Computed values

Within WC, the (100) surface of BaH2 (Pnma) (13.3 Å film) (remark: doubtful: it includes the strain energy of another functional's geometry) is found to have a surface formation energy of 0.43 J m-2.

MoCo3 (111) (Pm-3m, #221) (film thickness 4.1 Å) was studied in PET-OMat-S (machine-learned potential), where its surface formation energy equals 2.28 J m-2.

Within LDA, marcasite FeTe2 (010) (Pnnm, #58) (film thickness 6.1 Å) (remark: doubtful) is found to have a mean nearest-neighbour distance of 2.445 Å, a geometric slab thickness excluding atomic radii of 4.979 Å and a minimum nearest-neighbour distance of 2.412 Å.

Within GGA-PBE, MoB4 (110) (Immm, #71) (film thickness 7.6 Å) is found to have a work function Φ of 5.01 eV.